- Ti2NCl2 (space group P-3m1): r2SCAN+rVV10 formation enthalpy -1.97 eV/atom
- Pb2SiN4 (space group #227): r2SCAN formation enthalpy 0.55 eV/atom
- ZnHf4C3 (space group #166): PBE formation enthalpy -0.76 eV/atom
- CuLi2Sb (space group #216): r2SCAN formation enthalpy -0.47 eV/atom
- Ba2Mg3Cd (space group R-3m): r2SCAN formation enthalpy -0.15 eV/atom
- Zr3Ga (space group I-42m): r2SCAN formation enthalpy -0.34 eV/atom
- ZnAu2SiSe4 (space group I-4): r2SCAN+rVV10 formation enthalpy -0.27 eV/atom
- La2(CN2)F4 (space group R-3m): r2SCAN formation enthalpy -3.01 eV/atom
- Ir2BaC (space group #123): r2SCAN formation enthalpy -0.13 eV/atom
- CaMg2P2 (space group P-3m1): HSE06 formation enthalpy -1.08 eV/atom
- SnSrN (space group #129): PBEsol formation enthalpy -0.55 eV/atom
- antifluorite sodium oxide: r2SCAN formation enthalpy -1.38 eV/atom; vs measured: formation enthalpy -414.22 kJ/mol (298.15 K)